Calculated properties

With r²SCAN+U, we obtain for Sr2CuOsO6 (I4/m) a CIE L* of 56, an a* coordinate in CIELAB color space of -2, a CIE b* of -2 and a chroma in the CIE L*a*b* colour space of 3. Calculations on Ca5Mg3 (Cmmm) with DFT (r2SCAN) yield a first-neighbor distance r(Ca–Mg) of 3.42 Å and a shortest Ca–Ca bond length of 3.55 Å. Calculations on NbRhGa (#187) with DFT (r2SCAN) yield a Nb 4d orbital occupancy per atom of 4.2, a barycentre of the filled part of the Nb 4d band referenced to the Fermi energy of -2.37 eV, a Rh 4d orbital occupancy per atom of 8.2, a barycentre of the filled part of the Rh 4d band referenced to the Fermi energy of -2.89 eV, a Ga 4s orbital occupancy per atom of 1.1 and a barycentre of the filled part of the Ga 4s band referenced to the Fermi energy of -7.06 eV. Calculations on antimony-121 Mössbauer spectra of zirconium diantimonide (#140) with DFT (r2SCAN) yield an isomeric shift of Sb referred to InSb of -0.02 mm/s, a Sb quadrupole coupling constant of 8.57 mm/s, a principal EFG component V_zz at the Sb site of -19.5 ×10²¹ V/m² and a quadrupole asymmetry parameter for antimony of 0.81. With DFT (r2SCAN), we obtain for LaMnN2 (#1) a C45 of 2.9 GPa, a C46 of 2.5 GPa and a C56 of 0.9 GPa. Calculations on La2YGaN (#123) with DFT (r2SCAN) yield a volume per atom of 25 Å^3/atom. With r²SCAN+rVV10, we obtain for Cs2Sc2ZrSe6 (#12) a ΔE_hull of 0.0 meV atom⁻¹, a cohesive energy of 4.75 eV/atom and a density of 4.56 g/cm3. With DFT (r2SCAN), we obtain for MgHf2P3 (#164) a mean Mg Bader volume of 5.8 Å3, a mean Hf Bader volume of 13.1 Å3 and a mean P Bader volume of 26.0 Å3.